Relaxed structures from a DFT study of an ordered monolayer of the carboxylic acid C12H24O2 (R-COOH → RCOO* + H*, R = undecyl, H* on a surface anion) on bare rutile TiO2(110)

They can include metastable forms, forms that only their symmetry keeps from distorting, and reference structures, such as a clean host or a free molecule. Many lattices were held, and may come from another functional. Learned potentials proposed many of the starting structures, and made any amorphous part.

A slab (12 C, 28 H, 28 O and 12 Ti atoms), relaxed in rev-vdW-DF2 with the first 18 atoms held:
80
Lattice="4.7614 3.4867 0 -3.8299 5.23 0 0 0 48" pbc="T T F"
H -3.136 5.734 1
H -0.756 7.477 1
H -0.01 4.998 1.433
H 2.371 6.741 1.433
O -1.346 6.812 1.391
O 1.035 8.555 1.391
O -1.915 2.615 2.001
O 0.466 4.358 2.001
Ti 0 0 3.27
Ti 2.381 1.743 3.27
O 0.441 1.895 3.27
Ti -0.725 3.487 3.27
O 2.821 3.639 3.27
O -1.89 5.078 3.27
Ti 1.656 5.23 3.27
O 0.491 6.821 3.27
O -1.915 2.615 4.538
O 0.466 4.358 4.538
O -3.808 5.235 5.311
O -1.439 6.965 5.313
Ti -1.905 2.611 6.541
O 0.922 6.255 6.538
Ti -0.238 7.844 6.535
O 0.033 2.455 6.576
O 2.424 4.206 6.551
O -1.466 4.505 6.567
Ti -2.621 6.101 6.553
Ti 0.48 4.36 6.681
O -1.422 6.982 7.866
O 0.943 8.688 7.876
O 2.812 6.098 8.542
O 0.486 4.403 8.555
O 0.426 1.911 9.735
Ti -0.029 0.04 9.803
Ti 2.373 1.743 9.784
Ti -0.788 3.473 9.831
O -1.86 5.092 9.824
O 2.831 3.638 9.937
Ti 1.699 5.313 9.944
O 0.471 6.828 9.974
O -1.875 2.633 11.072
O 0.5 4.291 11.199
O 0.268 0.219 11.831
O 2.009 1.672 11.832
H 0.978 3.635 11.752
C 1.181 0.884 12.425
H -1.115 4.294 13.426
H 1.329 6.738 13.437
C -2.477 5.93 13.903
H 3.13 5.167 13.959
C -1.856 4.548 14.208
H 2.011 1.503 14.265
H 0.374 0.783 14.401
C 1.897 6.899 14.371
H 1.027 4.114 14.696
C 2.597 5.614 14.82
H 1.163 7.196 15.146
H -1.29 4.643 15.15
H 3.074 2.934 15.5
C 1.675 4.578 15.463
H -1.388 2.399 15.563
C 2.438 3.489 16.217
H 0.995 5.091 16.169
H 0.744 2.148 16.28
H -0.888 6.12 16.726
H 3.136 3.964 16.934
C 1.537 2.505 16.964
H -3.156 5.124 17.239
C -1.538 6.53 17.522
H -1.053 3.824 17.605
H 1.016 3.031 17.784
C -2.442 5.408 18.037
H 1.523 6.184 18.159
H -0.854 6.858 18.328
C -1.657 4.167 18.465
H -3.057 5.776 18.881
C 2.223 6.503 18.948
H 2.825 5.626 19.235
H -0.933 4.445 19.254
H 1.622 6.8 19.824
